Simulation summary

Compound, Space group, Method, Remark, Result
ZrPt₄In, "Cmcm, No. 63", r²SCAN, -, V/N 17.7 Å³ per atom
CaNiZn₁₁, "C2/m, No. 12", r²SCAN, -, "intraband plasma frequency 5.33 eV; RMS Fermi velocity 6.82 ×10⁵ m/s; bulk resistivity × electron mean free path 12.7 ×10⁻¹⁶ Ω m²; ωp,min 5.02 eV; ωp,max 5.85 eV; ρ0λ along the best axis 11.3 ×10⁻¹⁶ Ω m²"
ZrPdPt₄, "C2/m, No. 12", r²SCAN, -, density of states at the Fermi level with spin-orbit coupling 0.57 per eV per atom
Ta7Nb2Pd, P-1, r²SCAN, -, distance between nearest tantalum atoms 2.79 Å; nearest-neighbour Ta–Nb distance 2.81 Å; nearest-neighbour Ta–Pd distance 2.81 Å
Pd₆AgAu₂, "C2/m, No. 12", r²SCAN, -, unscreened Drude plasma frequency ħω_p 4.58 eV; minimum unscreened plasma energy over polarizations 4.17 eV; −Re(ε)/Im(ε) at a wavelength of 633 nm 0.61; solar absorptivity of the opaque material 31 %; light transmittance τv of a 10 nm layer 27 %; hyperbolic bandwidth 0.00 eV
Mg2(O2)F5, Cmmm, r²SCAN, -, dE_g/dP 24.6 meV/GPa; calculated bandgap volume deformation potential αV -1.99 eV; calculated dE_g^dir/d ln V -2.10 eV; volume scaling exponent of the magnetic moment 0.38; bulk modulus 80.7 GPa
BaRh₃As₂, "C2/m, No. 12", r²SCAN, "metallic, and in good metals electrons carry most of the heat", B/G ratio 2.32; longitudinal sound velocity 4.13 km/s; transverse sound velocity 2.16 km/s; vm 2.42 km/s; θD 266 K; κ_min 0.64 W/m·K
C₄H₅ClN₂O₄, "P2₁/c, No. 14", r2SCAN+rVV10, -, electron effective mass 9.50 m_0